{"formula": "BaCuF3SSr", "sg": "P4/nmm", "xc": "r2SCAN", "magnetic moment per atom [μ_B/atom]": 0.00}
{"formula": "Br12FeZr6(01-12) surface", "sg": "R-3", "xc": "r2SCAN+rVV10", "E_surf [J/m2]": 0.21}